DFT results

## AgCuCdSiSe4 in I-4, ε = +3.6% along [110], all other strain components zero
DD-r²SCANH results
calculated band gap: 1.24 eV

## LaBiO2Te in I4mm, at the lattice parameters of LaYO2Te
DFT-PBEsol results
calculated band gap: 1.03 eV